Within r²SCAN molecular dynamics, a lattice Al atom given an initial recoil energy in AlF₃ (176-atom α-AlF₃ supercell at 0 K, 6-fold F-coordinated recoil atom, v ∥ [1 -0.14 -0.86 -0.18], 22° to the nearest bond, b = 0.5 Å for the F atom 4.1 Å ahead) is found to have a maximum kinetic energy of any atom other than the PKA at a recoil energy of 42.8 eV of 18.1 eV, a maximum kinetic energy of any atom other than the PKA at a recoil energy of 51.4 eV of 21.2 eV, a maximum kinetic energy of any atom other than the PKA at a recoil energy of 56.3 eV of 23.1 eV and a maximum kinetic energy of any atom other than the PKA at a recoil energy of 61.6 eV of 24.9 eV.

A lattice Al atom given an initial recoil energy in hexagonal AlN (P6₃mc) (wurtzite (B4), 4-fold coordinated by N, 192-atom box at 0 K, initial momentum tilted about 3° from [0001̄] and 69° from the bond vector toward a neighbor, with the N atom 3.1 Å ahead lying 0.2 Å off the recoil axis) was studied in r²SCAN molecular dynamics, where its maximum kinetic energy of any atom other than the PKA at a recoil energy of 35.7 eV equals 11.7 eV, its maximum kinetic energy of any atom other than the PKA at a recoil energy of 42.8 eV equals 15.8 eV, its maximum kinetic energy of any atom other than the PKA at a recoil energy of 51.4 eV equals 20.6 eV, its maximum kinetic energy of any atom other than the PKA at a recoil energy of 61.6 eV equals 26.6 eV, its maximum kinetic energy of any atom other than the PKA at a recoil energy of 74 eV equals 34.3 eV and its maximum kinetic energy of any atom other than the PKA at a recoil energy of 88.7 eV equals 43.4 eV.